First-principles data

[r2SCAN+rVV10] cubic SrMg(100) with an orthorhombic Cu3Sn(001) overlayer: work of separation = 2.08 J/m², shortest distance across = 2.57 Å, contact potential = 1.24 eV
[r2SCAN+rVV10] P21/m Zn3Mo2O9(001) on I4/mmm Dy2O2Te(102): work of separation = 1.28 J/m², shortest distance across = 1.91 Å, interface dipole = 0.962 eV
[r2SCAN+rVV10] cubic RbAu(110) with an orthorhombic BaTiO3(010) overlayer, lattice match 3: work of separation = 0.864 J/m², shortest distance across = 2.71 Å, interface dipole = 1.22 eV
[r2SCAN+rVV10] cubic ZrO2(110) with a monoclinic ZnWO4(110) overlayer: work of separation = 2.58 J/m², shortest distance across = 1.98 Å, interface dipole = 1.49 eV
[r2SCAN+rVV10] I4/mmm TiAl3(001) on P4/nmm SnO(001) (remark: this method failed a lab check: work of separation): work of separation = 1.63 J/m²
[r2SCAN+rVV10] Nb(110)/Nb2C(01−11) interface: work of separation = 4.16 J/m², work of adhesion (at most twice the metal's surface energy) = 4.16 J/m², contact angle = 47.4 degrees, spacing = 2.23 Å
[r2SCAN+rVV10] Al(111)/BeAl2O4(100) interface (remark: this method failed a lab check: a work of adhesion's change between two substrates): work of separation = 1.35 J/m², work of adhesion (at most twice the metal's surface energy) = 1.35 J/m², contact angle = 71.7 degrees
[r2SCAN+rVV10] cubic La2Zr2O7(110) with a monoclinic Cu2GeS3(010) overlayer: work of separation = 0.870 J/m², shortest distance across = 1.80 Å, interface dipole = 1.29 eV
[r2SCAN+rVV10] Bi(0001)/Ti2N(110) interface: work of separation = 2.24 J/m², work of adhesion (at most twice the metal's surface energy) = 0.622 J/m², contact angle = 0 degrees, spacing = 1.49 Å
[r2SCAN+rVV10] R-3m Ba3P2O8(0001) on Amm2 BaTiO3(100): work of separation = 0.729 J/m², shortest distance across = 2.09 Å, interface dipole = -2.93 eV
[r2SCAN+rVV10] cubic YNiBi(110) with a monoclinic NdPO4(001) overlayer: work of separation = 1.31 J/m², shortest distance across = 2.21 Å, interface dipole = -0.201 eV
[r2SCAN+rVV10] cubic VFeSb(110) with a tetragonal LaOF(100) overlayer, lattice match 3: work of separation = 1.12 J/m², shortest distance across = 1.83 Å, interface dipole = -2.67 eV
[r2SCAN+rVV10] tetragonal W5Si3(101) with a hexagonal Ta2GaC(0001) overlayer: work of separation = 4.86 J/m², shortest distance across = 2.53 Å, contact potential = 0.256 eV
[r2SCAN+rVV10] orthorhombic TaB(001) with a tetragonal In(101) overlayer: work of separation = 2.54 J/m², shortest distance across = 2.40 Å, contact potential = 0.321 eV
[r2SCAN+rVV10] hexagonal MoTe2(0001) with a rhombohedral LaSb5O12(10-11) overlayer: work of separation = 0.271 J/m², shortest distance across = 1.92 Å, interface dipole = 2.14 eV
[r2SCAN+rVV10] cubic K2Te(111) with a hexagonal AuSn(0001) overlayer (remark: this method failed a lab check: work of separation): work of separation = 0.311 J/m²
[r2SCAN+rVV10] Fm-3m Ir2P(110) on I4/mcm Pt3Ge(112): work of separation = 3.49 J/m², shortest distance across = 2.39 Å, contact potential = 0.0410 eV
[r2SCAN+rVV10] cubic TiIr3(111) with a TiSi2(001) [Fddd] overlayer: work of separation = 5.30 J/m², shortest distance across = 2.41 Å, contact potential = -1.39 eV
[r2SCAN+rVV10] Fm-3m ZrN(100) on Fm-3m Al(100): work of separation = 1.76 J/m², shortest distance across = 2.21 Å, contact potential = -2.20 eV
[r2SCAN+rVV10] tetragonal PbClF(001) with a cubic VN(100) overlayer (remark: this method failed a lab check: work of separation): work of separation = 0.541 J/m²
[r2SCAN+rVV10] R-3m TlSbTe2(10-14) on Pm-3m CsPbCl3(100), fit 2: work of separation = 0.365 J/m², shortest distance across = 3.34 Å, interface dipole = 0.310 eV
[r2SCAN+rVV10] Mo(110)/Hf-terminated SrHfO3(010) interface (remark: this method failed a lab check: a work of adhesion's change between two substrates): work of separation = 1.71 J/m², work of adhesion (at most twice the metal's surface energy) = 1.71 J/m², contact angle = 120 degrees
[r2SCAN+rVV10] cubic Si(110) with a cubic Cu2O(110) overlayer, lattice match 2: work of separation = 2.11 J/m², shortest distance across = 1.73 Å, interface dipole = -0.815 eV
[r2SCAN+rVV10] P63/mmc ZrNi3(0001) on Im-3m W(111), fit 2: work of separation = 4.58 J/m², shortest distance across = 2.38 Å, contact potential = 0.443 eV